ωB97M-V/SMD//B3LYP-D4 predicts that the attack of OH⁻ on SiF3-OAl(OH)2(H2O) (a cluster representing aluminum silicate) that breaks the Si–O bond in water (plus 3 explicit H2O, etchant conc. 1 M, proceeding associatively) (remark: this method missed its lab check; includes the metal's uptake of water; the metal may hold too few waters; forms with a further bridge, which can be much lower, were left out) has a relative electronic energy of the pre-reactive complex (separated reactants set to zero) of -151.2 kJ mol⁻¹, a TS1 electronic energy relative to the free reactants (Si-O bond forms) of -137.8 kJ mol⁻¹, an electronic energy of adduct IM1 with respect to the separated reactants of -151.4 kJ mol⁻¹, an electronic energy of the transition state involving 2 hydrogen transfers (TS2) referenced to the infinitely separated reactants of -127.8 kJ mol⁻¹, an electronic energy change on forming the second intermediate (an adduct) from the isolated reactants of -169.4 kJ mol⁻¹ and an electronic energy of TS3 (H transfer) relative to the separated reactants of -140.5 kJ mol⁻¹.